Computed values

rigid-ion Morse (force field) gives Zn2MgO3 (P3m1) (+1.5% equibiaxial strain in (0001)) a lowest zone-center optical phonon frequency (negative if imaginary) of 86.60 1/cm.

MACE-MPA-0 (machine-learned potential) gives Hf3Si3N8 (C2) a lowest zone-center optical phonon frequency (negative if imaginary) of 79.63 1/cm.

optB88-vdW gives Y4PN3 (Pm-3m) a lowest zone-center optical phonon frequency (negative if imaginary) of -61.85 1/cm.

MACE-MPA-0 (machine-learned potential) predicts that YSc2GaN4 (R-3m) has a lowest zone-center optical phonon frequency (negative if imaginary) of 77.94 1/cm.

PET-OMat-S (machine-learned potential) predicts that VTa3C4 (C2/m) has a lowest zone-center optical phonon frequency (negative if imaginary) of 50.31 1/cm.

MACE-MPA-0 (machine-learned potential) predicts that Fe3Co3Mg2C2 (P-4m2) has a lowest zone-center optical phonon frequency (negative if imaginary) of 94.57 1/cm.

DFT (PBEsol) predicts that AlGaP2 (P3m1) has a lowest zone-center optical phonon frequency (negative if imaginary) of 65.67 1/cm.

DFT (PBEsol) predicts that GeSi3 (P-4m2) (in the SnSi3 lattice) has a lowest zone-center optical phonon frequency (negative if imaginary) of 131.8 1/cm.

MACE-MPA-0 (machine-learned potential) gives ErZnKH6 (P3m1) (remark: not the ground state) a lowest zone-center optical phonon frequency (negative if imaginary) of -635.6 1/cm.

DFT (PBEsol) gives ZnInAl (P4mm) a lowest zone-center optical phonon frequency (negative if imaginary) of 34.93 1/cm.

PET-OMAD-S (machine-learned potential) gives InAlSb2 (P3m1) (+2% uniaxial strain along [11-20], other dimensions held) a lowest zone-center optical phonon frequency (negative if imaginary) of 39.17 1/cm.

PET-OMat-S (machine-learned potential) gives V3In3N8 (P-6) a lowest zone-center optical phonon frequency (negative if imaginary) of -151.6 1/cm.

PBE+D3 gives HgMgS2 (R3m) (-2.4% uniaxial strain parallel to [11-20]) a lowest zone-center optical phonon frequency (negative if imaginary) of 47.23 1/cm.

PET-MAD-S 1.6 (machine-learned potential) predicts that wurtzite BP (at 5 GPa) has a lowest zone-center optical phonon frequency (negative if imaginary) of 227.8 1/cm.

MACE-MPA-0 (machine-learned potential) gives Li2SO (P6_3mc) a lowest zone-center optical phonon frequency (negative if imaginary) of -79.74 1/cm.

PET-OMAD-S (machine-learned potential) predicts that Si5Ge3 (P-43m) has a lowest zone-center optical phonon frequency (negative if imaginary) of 95.55 1/cm.

MACE-MPA-0 (machine-learned potential) predicts that SrBaSb4O12 (P2/m) has a lowest zone-center optical phonon frequency (negative if imaginary) of 63.64 1/cm.

DFT-LDA gives HgAl2S4 (Fd-3m) a lowest zone-center optical phonon frequency (negative if imaginary) of 67.45 1/cm.

DFT (PBEsol) gives LiH (Fm-3m) (-1% biaxial strain in the (111) plane) a lowest zone-center optical phonon frequency (negative if imaginary) of 648.8 1/cm and a mean clamped-ion dielectric constant of 4.758. Measurements on unstrained LiH (Fm-3m) find an electronic permittivity of 3.6 (low temperature).

DFT (PBEsol) predicts that AlIr3 (Pm-3m) has a lowest zone-center optical phonon frequency (negative if imaginary) of 100.1 1/cm.

DFT (PBE) predicts that chalcopyrite LiInTe2 (I-42d) (+3% biaxial strain in the (001) plane) has a lowest zone-center optical phonon frequency (negative if imaginary) of 45.37 1/cm.

GFN1-xTB (tight binding) predicts that fluorite-type CoSi2 (+2% biaxial strain parallel to (001), zero out-of-plane strain) has a lowest zone-center optical phonon frequency (negative if imaginary) of 259.7 1/cm.

GFN1-xTB (tight binding) predicts that Ga4Al2P5As (Pmm2) has a lowest zone-center optical phonon frequency (negative if imaginary) of 55.31 1/cm.

DFT (PBEsol) gives SiO2 (Pna2_1) (uniaxial ε_[001] = +1.6%, ε⊥ = 0) a lowest zone-center optical phonon frequency (negative if imaginary) of 86.76 1/cm.

DFT (PBEsol) gives AlGa2InO6 (R3) a lowest zone-center optical phonon frequency (negative if imaginary) of 148.6 1/cm, a mean clamped-ion dielectric constant of 4.250, a n_avg (long-wavelength limit, mean over directions) of 2.062 and an extraordinary minus ordinary refractive index of -0.030.

BLYP gives wurtzite HgS (P6_3mc) (-3.6% uniaxial strain parallel to [11-20]) a lowest zone-center optical phonon frequency (negative if imaginary) of 24.61 1/cm.

SevenNet-l3i5 (machine-learned potential) predicts that ZnTiCSe (R3m) has a lowest zone-center optical phonon frequency (negative if imaginary) of 82.56 1/cm.

PBE+D3(BJ) predicts that rhombohedral Sb2Se3 has a lowest zone-center optical phonon frequency (negative if imaginary) of 54.91 1/cm.

DFT-LDA gives O3-NaScO2 (R-3m) a lowest zone-center optical phonon frequency (negative if imaginary) of 178.9 1/cm.

PET-OMat-S (machine-learned potential) gives CaZrMn4Si4 (C2/m) a lowest zone-center optical phonon frequency (negative if imaginary) of 125.8 1/cm.

PET-OMAD-S (machine-learned potential) predicts that Ca2TiGeP4 (I-4) has a lowest zone-center optical phonon frequency (negative if imaginary) of 71.87 1/cm.

r2SCAN meta-GGA predicts that Ag3In (P-3m1) has a lowest zone-center optical phonon frequency (negative if imaginary) of 45.22 1/cm.